First-principles data

r2SCAN meta-GGA gives Y2CdGe2 in P4/mbm (r2SCAN structure) a ballistic conductance per unit area across the (001) plane of 0.291 ×10¹⁵ S/m², a ballistic conductance per unit area across the (100) plane of 0.201 ×10¹⁵ S/m², a ballistic conductance per unit area across the (110) plane of 0.200 ×10¹⁵ S/m², a ballistic conductance per unit area across the (101) plane of 0.285 ×10¹⁵ S/m² and a ballistic conductance per unit area across the (111) plane of 0.277 ×10¹⁵ S/m².